Calculated properties

Sr₂ZnTe₂F₂ in No. 115
functional: r2SCAN+D3(BJ)
average electronic part of the relative permittivity: 5.149
directionally averaged long-wavelength refractive index: 2.269
birefringence (n_e − n_o): -0.285

Ca₃Al₃Si₂NbO₁₄ in No. 150
functional: r2SCAN+D3(BJ)
average electronic part of the relative permittivity: 3.157
directionally averaged long-wavelength refractive index: 1.777
birefringence (n_e − n_o): 0.051

NaScOsH₆ in No. 216, lattice parameters set to NaLaOsH₆ values
functional: HLE16
average electronic part of the relative permittivity: 6.921
directionally averaged long-wavelength refractive index: 2.631
birefringence (n_e − n_o): 0.000

K2Li2SnTe4 in Fmm2, +3.6% biaxial strain in the (001) plane, other dimensions held
functional: DFT-PBEsol
remark: doubtful
average electronic part of the relative permittivity: 6.551
directionally averaged long-wavelength refractive index: 2.559

CdSe in No. 160, lattice parameters set to CdS values
functional: DFT-PBEsol
remark: doubtful
average electronic part of the relative permittivity: 7.617
directionally averaged long-wavelength refractive index: 2.760
experiment: unstrained CdSe (P63mc): refractive index 2.4 (at 4300 nm); unstrained CdSe (phase not stated): electronic permittivity 6.2 (optical frequency)

Cu₂AlGaTe₄ in No. 82
functional: DFT-r2SCAN
remark: doubtful
average electronic part of the relative permittivity: 10.04
directionally averaged long-wavelength refractive index: 3.169

NaLiTiTeO₆ in No. 146
functional: DFT-r2SCAN
average electronic part of the relative permittivity: 3.663
directionally averaged long-wavelength refractive index: 1.914
birefringence (n_e − n_o): -0.360

Sc₂S₂O₆ClF in No. 6, lattice parameters set to Sc₂Se₂O₆ClF values
functional: r2SCAN+D3(BJ)
average electronic part of the relative permittivity: 3.008
directionally averaged long-wavelength refractive index: 1.734